According to PBEsol on HSE06 geometries, a Ti atom occupying a Si lattice site in 4H-SiC (4H polytype, charge -1, spin 1/2, on the quasi-cubic site of Si, about C1 symmetry, nucleus: Si with 4 C at 1.84 to 1.91 Å, 3.02 Å from the atom with the most spin) (remark: not fully relaxed; sensitive to the k-mesh; rough, as it's sensitive to the k-mesh; the isotropic part lacks core polarization) has a Si-29 contact hyperfine constant of -56.0 MHz and a ²⁹Si anisotropic hyperfine parameter b (with A∥ = a + 2b) of -0.63 MHz.
At the DD-PBE0 on HSE06 geometries level, Ge on Si's site next to Zn on Si's site in diamond cubic Si (Fd-3m) (charge -1, spin 1/2, about Cs symmetry, nucleus: Si with 4 Si at 2.36 Å, 5.91 Å from the atom with the most spin, mean of 2 alike) (remark: sensitive to the k-mesh; the isotropic part lacks core polarization) shows a Si-29 contact hyperfine constant of -6.48 MHz and a ²⁹Si anisotropic hyperfine parameter b (with A∥ = a + 2b) of -1.86 MHz.
According to DD-PBE0 on HSE06 geometries, an interstitial Pt atom in beta-Si3N4 (charge +1, spin 1/2, about Ci symmetry, nucleus: Si with 4 N at 1.71 to 1.77 Å, 2.82 Å from the atom with the most spin, mean of 2 alike) (remark: the isotropic part lacks core polarization) has a Si-29 contact hyperfine constant of 1.27 MHz and a ²⁹Si anisotropic hyperfine parameter b (with A∥ = a + 2b) of -0.55 MHz.
According to DD-PBE0 on HSE06 geometries, a Zr atom occupying a Si lattice site paired with an O self-interstitial in alpha-quartz SiO2 (charge +2, spin 1, about C1 symmetry, nucleus: Si with 4 O at 1.56 to 1.91 Å, 2.76 Å from the atom with the most spin) (remark: the isotropic part lacks core polarization) has a Si-29 contact hyperfine constant of -9.04 MHz and a ²⁹Si anisotropic hyperfine parameter b (with A∥ = a + 2b) of -2.67 MHz.
According to DFT-HSE06, a Si self-interstitial in zincblende SiGe (an ordered alloy, charge +1, spin 1/2, about C1 symmetry, nucleus: Si with 3 Ge at 2.35 to 2.49 Å and 1 Si at 2.41 Å, with the most spin) (remark: this charge is never the stable one; sensitive to the k-mesh; rough, as it's sensitive to the k-mesh; the isotropic part lacks core polarization) has a Si-29 contact hyperfine constant of -92.7 MHz and a ²⁹Si anisotropic hyperfine parameter b (with A∥ = a + 2b) of -43.4 MHz.